Computed values

Task: estimate the SCAN result for Ta3W5 (Im-3m).
Answer: volume 16.2 Å³/atom

Task: estimate the r2SCAN result for Al2InN5Sc2 (R-3m) (at a pressure of 12 GPa).
Answer: lowest optical phonon at the zone centre (negative if imaginary) 112.6 cm⁻¹, mean lattice thermal conductivity at 300 K 19.55 W/(m K), lattice thermal conductivity across the c axis at 300 K 22.51 W/(m K), lattice thermal conductivity along the c axis at 300 K 13.63 W/(m K) and mean lattice thermal conductivity at 300 K with a single isotope of each element 19.57 W/(m K)

Task: estimate the PBEsol result for Ba2CoO3 (Immm).
Answer: density of states within about 0.4 eV of the Fermi level 0.569 states/eV per atom, spin polarisation near the Fermi level -79.77 %, highest zone-centre vibration of the computed cell 468.8 cm⁻¹ and largest spin moment on one atom 1.312 μB

Task: estimate the PBEsol result for Li2YScSeS3 (Pm).
Answer: static permittivity 20.3

Q: What does HSE06 give for Br6CaRbSb (P312)?
A: The lowest optical phonon at the zone centre (negative if imaginary) is 24.13 cm⁻¹.

Q: What does LDA give for PbSeTeZn (Cc) (remark: doubtful: it includes the strain energy of another functional's geometry)?
A: The energy of formation is -0.36 eV/atom.

Q: What does optB86b-vdW give for CoPdSi2 (Pmc21)?
A: The density of states within about 0.2 eV of the Fermi level is 0.288 states/eV per atom.

Task: estimate the HSEsol result for AlSc2Zn (P4/mmm) ((110) plane strained biaxially by +1%).
Answer: density of states within about 0.2 eV of the Fermi level 0.413 states/eV per atom, mean Fermi velocity 4.605 10⁵ m/s, energy relative to the unstrained cell 2.432 meV/atom and mean in-plane stress, positive in tension 1.984 GPa

Task: estimate the r2SCAN result for Al3PtRu2 (P4/mmm) (remark: doubtful).
Answer: electron-phonon coupling constant λ 0.209

Q: What does vdW-DF3-opt2 give for Ca2CsO5Ta (Immm)?
A: The lowest optical phonon at the zone centre (negative if imaginary) is 86.93 cm⁻¹.

Q: What does LDA give for 2H-Te2W (-1.6% [0001] uniaxial strain)?
A: The lowest optical phonon at the zone centre (negative if imaginary) is 28.87 cm⁻¹.

Task: estimate the PBEsol result for GaMnSi (I4/mmm).
Answer: density of states within about 0.2 eV of the Fermi level 0.662 states/eV per atom